[transition-state theory on rev-vdW-DF2//r²SCAN+rVV10] bare W(110), reaction MoCl5 → MoCl5* (between the inhibitors) at a full inhibitor layer of 1-hexene (bound by BuCHCH2 → C6H11* + ½ H2; 3.4 per nm²), 1.48 nm² cell, gas at 10 Pa (remark: not checked against measurements; from a constrained structure, not a true saddle; the adsorbed precursor is ionized, so this holds only at about one per cell; the inhibitors move aside, over an unknown barrier; the top may be a constrained point on the way into the layer; with estimated vibrations): log10 of the net rate per site in s⁻¹, ignoring competing reactions (250 °C) = 3.5, log10 of the net rate per site in s⁻¹, ignoring competing reactions (400 °C) = 4.1, log10 of the net rate per site in s⁻¹, ignoring competing reactions (550 °C) = 3.9
[transition-state theory on r²SCAN+rVV10] TiN (100), bare, reaction [C5H7O2]* + RuO4 → [C5H7O2]O2RuO2* at a full inhibitor layer of acetylacetone (enol) (bound by Hacac → C5H7O2* + ½ H2; 3.4 per nm²), 1.78 nm² slab cell, gas phase at 10 Pa (remark: not checked against measurements; each molecule is taken to wait as the bound ion; its electronic state is in doubt; the adsorbed precursor is ionized, so this holds only at about one per cell; the product can fall back, so it assumes a further step that takes 1 s; with estimated vibrations): log10 of the net rate per site in s⁻¹, ignoring competing reactions (150 °C) = -0.8, log10 of the net rate per site in s⁻¹, ignoring competing reactions (250 °C) = 1.5, log10 of the net rate per site in s⁻¹, ignoring competing reactions (350 °C) = 1.5
[transition-state theory on optB88-vdW//r²SCAN+rVV10] Ru(0001) (clean surface), reaction Ru(cymene)(chd) → C16H21Ru* + H* (by C-H scission; Ru(cymene)(chd) = (1,3-cyclohexadiene)(p-cymene)ruthenium) at a full inhibitor layer of aniline (bound by aniline → C6H6N* + ½ H2; 1.9 per nm²), less one molecule per cell,, 1.57 nm² slab cell, gas phase at 10 Pa (remark: not checked against measurements; a higher saddle may lie on the way; assumes that the H is carried off; crowded by its periodic images; with estimated vibrations): log10 of the net rate per site in s⁻¹, ignoring competing reactions (150 °C) = 4.2, log10 of the net rate per site in s⁻¹, ignoring competing reactions (250 °C) = 4.1, log10 of the net rate per site in s⁻¹, ignoring competing reactions (350 °C) = 4.1
[transition-state theory on optB88-vdW//r²SCAN+rVV10] Cu(111) (clean surface), reaction HfCp(NMe2)3 → Hf(C5H5)(NMe2)2* + NMe2* (HfCp(NMe2)3 = (cyclopentadienyl)tris(dimethylamido)hafnium) at a full inhibitor layer of butylphosphonic acid (bound by BuPO3H2 → PC4H10O3* + ½ H2; 5.4 per nm²), 1.48 nm² slab cell, gas phase at 10 Pa (remark: not checked against measurements; a surface atom is drawn up, over an unknown barrier; from a constrained structure, not a true saddle; its electronic state is in doubt; the final products' energy is unknown; the inhibitors move aside, over an unknown barrier; with estimated vibrations): log10 of the net rate per site in s⁻¹, ignoring competing reactions (150 °C) = -37.9, log10 of the net rate per site in s⁻¹, ignoring competing reactions (250 °C) = -31.7, log10 of the net rate per site in s⁻¹, ignoring competing reactions (350 °C) = -27.5
[transition-state theory on HSE06-D3(BJ)//r²SCAN+rVV10] bare amorphous Al2O3, reaction MoOCl4 → MoOCl3* + Cl*, 1.11 nm² cell, gas at 10 Pa (remark: r2SCAN+rVV10 missed its lab check on sticking probabilities; one patch of a glass that a learned potential made; the adsorbed molecule has a nearly broken bond): log10 of the net rate per site in s⁻¹, ignoring competing reactions (150 °C) = -0.9, log10 of the net rate per site in s⁻¹, ignoring competing reactions (250 °C) = 1.7, log10 of the net rate per site in s⁻¹, ignoring competing reactions (350 °C) = 3.4, log10 of the net rate per site in s⁻¹, ignoring competing reactions (450 °C) = 4.0
[transition-state theory on rev-vdW-DF2//r²SCAN+rVV10] a-SiO₂ with an OH site density of 4.1 sites/nm², reaction O-H* + Mo(cht)(CO)3 → O-Mo(CO)3(cht·H)* (Mo(cht)(CO)3 = tricarbonyl(cycloheptatriene)molybdenum) at a full inhibitor layer of trimethoxy(propyl)silane (bound by Si(nPr)(OMe)3 + H* → SiC5H13O2* + CH4O; 2.8 per nm²), 1.45 nm² slab cell, gas phase at 10 Pa (remark: not checked against measurements; from a constrained structure, not a true saddle; one patch of a glass that a learned potential made; the final products' energy is unknown; the slab has a lower form; with estimated vibrations): log10 of the net rate per site in s⁻¹, ignoring competing reactions (150 °C) = -29.8, log10 of the net rate per site in s⁻¹, ignoring competing reactions (250 °C) = -24.4, log10 of the net rate per site in s⁻¹, ignoring competing reactions (350 °C) = -20.7
[transition-state theory on optB88-vdW//r²SCAN+rVV10] a-HfO₂ with an OH site density of 6.7 sites/nm², reaction [C6H5N]H* + Hf(NEtMe)4 → [C6H5N]Hf(NEtMe)3* + HNEtMe (Hf(NEtMe)4 = tetrakis(ethylmethylamido)hafnium) at a full inhibitor layer of aniline (bound by aniline + OH* → C6H6N* + H2O; 4.2 per nm²), less one molecule per cell,, 1.19 nm² slab cell, gas phase at 10 Pa (remark: not checked against measurements; crowded by its periodic images; one patch of a glass that a learned potential made; with estimated vibrations): log10 of the net rate per site in s⁻¹, ignoring competing reactions (150 °C) = -2.9, log10 of the net rate per site in s⁻¹, ignoring competing reactions (250 °C) = -3.1, log10 of the net rate per site in s⁻¹, ignoring competing reactions (350 °C) = -3.2
[transition-state theory on optB88-vdW//r²SCAN+rVV10] amorphous Si₃N₄, surface groups: 4.3 NH₂/nm² + 4.3 NH/nm², reaction [C5H7O2]* + MoCp2H2 → H* + [C5H7O2]MoH(C5H5)2 (MoCp2H2 = bis(cyclopentadienyl)dihydridomolybdenum) at a full inhibitor layer of acetylacetone (enol) (bound by Hacac + NH2* → C5H7O2* + NH3; 3.4 per nm²), 1.16 nm² slab cell, gas phase at 10 Pa (remark: not checked against measurements; a structure isn't fully relaxed; from a constrained structure, not a true saddle; its edge-sharing tetrahedra may be unusually reactive; one patch of a glass that a learned potential made; the final products' energy is unknown; the slab has a lower form; with estimated vibrations): log10 of the net rate per site in s⁻¹, ignoring competing reactions (150 °C) = -66.6, log10 of the net rate per site in s⁻¹, ignoring competing reactions (250 °C) = -54.2, log10 of the net rate per site in s⁻¹, ignoring competing reactions (350 °C) = -45.8
[transition-state theory on optB88-vdW//r²SCAN+rVV10] amorphous TiO2 with 4.1 OH per nm², reaction O-H* + MoCl5 → O-MoCl4* + HCl at a full inhibitor layer of ethanol (bound by EtOH + OH* → C2H5O* + H2O; 4.1 per nm²), less one molecule per cell,, 1.46 nm² cell, gas at 10 Pa (remark: not checked against measurements; from a constrained structure, not a true saddle; one patch of a glass that a learned potential made; other bonds change too; the products lie above the transition state; with estimated vibrations): log10 of the net rate per site in s⁻¹, ignoring competing reactions (250 °C) = 2.2, log10 of the net rate per site in s⁻¹, ignoring competing reactions (400 °C) = 1.5, log10 of the net rate per site in s⁻¹, ignoring competing reactions (550 °C) = 1.0
[transition-state theory on ωB97M-V//r²SCAN+rVV10] H-terminated Si(110) (one H per top-layer Si atom), reaction PH3 → PH2* + H* (opening one of the surface's Si-Si bonds), 1.25 nm² slab cell, gas phase at 10 Pa (remark: r2SCAN+rVV10 missed its lab check on sticking probabilities; the product can fall back, so it assumes a further step that takes 1 s): log10 of the net rate per site in s⁻¹, ignoring competing reactions (150 °C) = -21.5, log10 of the net rate per site in s⁻¹, ignoring competing reactions (250 °C) = -17.0, log10 of the net rate per site in s⁻¹, ignoring competing reactions (350 °C) = -14.0, log10 of the net rate per site in s⁻¹, ignoring competing reactions (450 °C) = -12.7
[transition-state theory on optB88-vdW//r²SCAN+rVV10] Mo(110) (clean surface), reaction [C6H17N2Si]* + Ru(tmm)(CO)3 → [C6H17N2Si]Ru(tmm)(CO)2* + CO (Ru(tmm)(CO)3 = tricarbonyl(trimethylenemethane)ruthenium) at a full inhibitor layer of bis(dimethylamino)dimethylsilane (bound by SiMe2(NMe2)2 → SiC6H17N2* + ½ H2; 2.0 per nm²), 1.54 nm² slab cell, gas phase at 10 Pa (remark: not checked against measurements; an upper limit; from a constrained structure, not a true saddle; the final products' energy is unknown; the true top may be higher; with estimated vibrations): log10 of the net rate per site in s⁻¹, ignoring competing reactions (150 °C) = -16.6, log10 of the net rate per site in s⁻¹, ignoring competing reactions (250 °C) = -14.0, log10 of the net rate per site in s⁻¹, ignoring competing reactions (350 °C) = -12.2
[transition-state theory on r²SCAN+rVV10] Cu₂O(100) with 5.6 bridging OH per 100 Å² (model for the native oxide on copper), reaction [C4H12NSi]* + Ru(tmm)(CO)3 → [C4H12NSi]Ru(tmm)(CO)2* + CO (Ru(tmm)(CO)3 = tricarbonyl(trimethylenemethane)ruthenium) at a full inhibitor layer of bis(dimethylamino)dimethylsilane (bound by SiMe2(NMe2)2 + H* → SiC4H12N* + C2H7N; 1.4 per nm²), 1.43 nm² slab cell, gas phase at 10 Pa (remark: not checked against measurements; an unconfirmed saddle; with estimated vibrations): log10 of the net rate per site in s⁻¹, ignoring competing reactions (150 °C) = -20.1, log10 of the net rate per site in s⁻¹, ignoring competing reactions (250 °C) = -16.5, log10 of the net rate per site in s⁻¹, ignoring competing reactions (350 °C) = -14.0
[transition-state theory on optB88-vdW//r²SCAN+rVV10] Co(0001) (clean surface), reaction CoCp2 → C10H9Co* + H* (by C-H scission; CoCp2 = bis(cyclopentadienyl)cobalt) at a full inhibitor layer of bis(dimethylamino)dimethylsilane (bound by SiMe2(NMe2)2 → SiC6H17N2* + ½ H2; 0.7 per nm²), 1.47 nm² slab cell, gas phase at 10 Pa (remark: not checked against measurements; assumes that the H is carried off; its electronic state is in doubt; with estimated vibrations): log10 of the net rate per site in s⁻¹, ignoring competing reactions (150 °C) = 4.3, log10 of the net rate per site in s⁻¹, ignoring competing reactions (250 °C) = 4.2, log10 of the net rate per site in s⁻¹, ignoring competing reactions (350 °C) = 4.2